Computed values

Compound	Symmetry	Case	Functional	Result
CdI2-type YbI2	P-3m1	-	DFT-HSE06	computed VBM–CBM gap 3.18 eV
Zr$_4$CN	Imma	-	DFT-PBEsol	computed VBM–CBM gap 0.00 eV
VTeI	I-4m2	-	DFT-r2SCAN	modulus of rigidity 17 GPa; E 43 GPa
Sc$_5$Ge$_3$	P6$_3$/mcm	-	DFT-r2SCAN	ρ$_{ph}$(300 K) along the best-conducting direction (r2SCAN) 85.27 μΩ cm
CdZn$_3$Te$_4$	P-43m	(100) surface plane	DFT-r2SCAN	E$_{surf}$ 0.39 J/m^2
fergusonite terbium tantalate	-	-	Meep, on r²SCAN with the gap of HSE06	extinction ratio of the wire grid at 193 nm 10.2 dB; WGP transmittance at 193 nm 29 %
magnesium cyanamide	R-3m	-	DD-RSH-CAM	computed minimum direct energy gap less the fundamental gap with the dielectric-dependent range-separated hybrid DD-RSH-CAM 0.66 eV
Sc$_2$SbTe	R-3m	(10-17) surface plane	DFT-r2SCAN	E$_{surf}$ 0.63 J/m^2
Hf2NiGa3	R-3m	-	DFT-r2SCAN	computed VBM–CBM gap 0.00 eV
CsZnAuSe2	Cmme	(201) surface	DFT-r2SCAN	E$_{surf}$ 0.32 J/m^2
CaCuN	P4$_2$/mmc	-	r²SCAN+rVV10	modulus of rigidity 54 GPa; E 139 GPa
InGa2N3	Cmc21	-	Boltzmann equation in r²SCAN	relative coherence contribution to the lattice thermal conductivity at 300 K (BTE, r2SCAN) 0.00 %; ratio of κ$_L$ in the most conductive direction to that in the least conductive at 300 K (Boltzmann transport, r²SCAN) 1.10; κ$_{lat}$ along the lowest-conductivity axis (T = 300 K, BTE, r²SCAN) 62.91 W/(m K); average phonon linewidth-to-frequency ratio at 300 K from the Boltzmann transport equation with r2SCAN 0.30 %; orientationally averaged κ$_{lat}$ at 300 K from r2SCAN 66.4 W/(m K)